Computed values

[DFT-HSE06] LaFeC2 [Cc]: N(E) within ~0.4 eV of E_F = 0.240 states/eV per atom, spin polarization ratio near the Fermi energy = -14.49 %, largest local magnetic moment (spin contribution) = 1.937 Bohr magnetons
[DFT (LDA)] Ni3Li [Pm-3m]: N(E) within ~0.4 eV of E_F = 1.403 states/eV per atom, spin polarization ratio near the Fermi energy = -16.89 %, largest local magnetic moment (spin contribution) = 0.258 Bohr magnetons
[DFT-HSE06] CoNi4Ir7 [Cmmm]: N(E) within ~0.4 eV of E_F = 0.869 states/eV per atom
[rVV10] Hf2AuIn [I4/mmm]: N(E) within ~0.4 eV of E_F = 0.856 states/eV per atom
[v2-sregTM] ZrMoSe4 [Cm]: N(E) within ~0.4 eV of E_F = 0.581 states/eV per atom
[DFT-r2SCAN] MgCdCo2Ni2In2 [P-4m2], (1+1) SL: N(E) within ~0.4 eV of E_F = 0.495 states/eV per atom, spin polarization ratio near the Fermi energy = -21.61 %, largest local magnetic moment (spin contribution) = 1.551 Bohr magnetons
[SOGGA] RhCo4 [I4/m]: N(E) within ~0.4 eV of E_F = 1.312 states/eV per atom, spin polarization ratio near the Fermi energy = -38.64 %, largest local magnetic moment (spin contribution) = 1.717 Bohr magnetons
[mBEEF] Au4CuIn [Cmmm]: N(E) within ~0.4 eV of E_F = 0.284 states/eV per atom
[DFT-HSE06] BaAu2Ga2 [P4/nmm]: N(E) within ~0.4 eV of E_F = 0.456 states/eV per atom
[DFT-HSE06] Ta4ReWMnCr [Pm], (2+2) SL: N(E) within ~0.4 eV of E_F = 0.483 states/eV per atom
[DFT-PBEsol] Zr2Ti2IrCu [Pmm2], (2+2) SL: N(E) within ~0.4 eV of E_F = 0.840 states/eV per atom
[HSEsol] hexagonal NbB2: N(E) within ~0.4 eV of E_F = 0.286 states/eV per atom
[DFT-r2SCAN] HfZrIn6 [I4mm], (1+1) SL: N(E) within ~0.4 eV of E_F = 0.289 states/eV per atom
[SG4] Ca2PtRhSi2 [P21/m], 2 + 2 superlattice: N(E) within ~0.4 eV of E_F = 0.513 states/eV per atom
[DFT-HSE06] Co4Ag [R-3m]: N(E) within ~0.4 eV of E_F = 0.457 states/eV per atom, spin polarization ratio near the Fermi energy = -55.49 %, largest local magnetic moment (spin contribution) = 2.083 Bohr magnetons
[r²SCAN+rVV10] YNiPtB2C [Cmme], (1+1) SL: N(E) within ~0.4 eV of E_F = 0.356 states/eV per atom
[DFT-r2SCAN] PtTe [P63/mmc]: N(E) within ~0.4 eV of E_F = 0.533 states/eV per atom
[vdW-DF3-opt2] CuPtCo2O4 [P2/m], (1+1) SL: N(E) within ~0.4 eV of E_F = 0.367 states/eV per atom
[DFT (LDA)] B2 MnRh: N(E) within ~0.4 eV of E_F = 0.884 states/eV per atom, spin polarization ratio near the Fermi energy = 53.88 %, largest local magnetic moment (spin contribution) = 3.259 Bohr magnetons; vs experiment: MnRh (tetragonal CuAu (L1_0) type, P4/mmm): ordered moment 2.3 μB (for Mn, 77 K, neutron diffraction)
[BLYP] TiAu5 [Cmmm]: N(E) within ~0.4 eV of E_F = 0.748 states/eV per atom, spin polarization ratio near the Fermi energy = 26.05 %, largest local magnetic moment (spin contribution) = 0.721 Bohr magnetons
[HISS] LaYCd6 [P4/mmm], (3+3) SL (remark: doubtful: the k-mesh, or the interpolation on it, may be too coarse): N(E) within ~0.4 eV of E_F = 0.300 states/eV per atom
[DFT-r2SCAN] Hf4V [C2/m]: N(E) within ~0.4 eV of E_F = 0.834 states/eV per atom, spin polarization ratio near the Fermi energy = -10.28 %, largest local magnetic moment (spin contribution) = 2.106 Bohr magnetons
[DFT-r2SCAN] MoNi3Pd4 [P-4m2]: N(E) within ~0.4 eV of E_F = 1.193 states/eV per atom
[DFT (LDA)] Pd2Si [Fm-3m]: N(E) within ~0.4 eV of E_F = 0.486 states/eV per atom
[LAK] NiAgIn4 [P4/nbm], (1+1) SL: N(E) within ~0.4 eV of E_F = 0.452 states/eV per atom
[DFT-r2SCAN] Ti2CuZn3 [R-3m]: N(E) within ~0.4 eV of E_F = 0.487 states/eV per atom, spin polarization ratio near the Fermi energy = 1.59 %, largest local magnetic moment (spin contribution) = 1.133 Bohr magnetons
[DFT-PBEsol] ZnSe [Fm-3m]: N(E) within ~0.4 eV of E_F = 0.340 states/eV per atom
[PBEsol+SOC] YSc2Pd3 [P4/mmm]: N(E) within ~0.4 eV of E_F = 0.694 states/eV per atom
[revTPSS] SrPtSn2Ge [I4mm]: N(E) within ~0.4 eV of E_F = 0.295 states/eV per atom
[DFT-r2SCAN] PdPtNi2Ge2 [P4mm], (1+1) SL: N(E) within ~0.4 eV of E_F = 0.225 states/eV per atom
[M11-L] LiRuNiGa [F-43m]: N(E) within ~0.4 eV of E_F = 0.613 states/eV per atom
[N12-SX] HfZr6In [P-6m2]: N(E) within ~0.4 eV of E_F = 0.602 states/eV per atom